Simulation summary

Q: What does HSE06 on r2SCAN geometries give for an O atom (bonded to 2 Ga and 1 Zn at 1.84 to 2.07 Å) in amorphous InGaZnO4 of low density (4.75 g/cm³) (defect-free, quenched sample 8) (remark: such values missed their lab check; a learned potential made the glass)?
A: The quadrupole coupling C_Q of ¹⁷O is 5.05 MHz.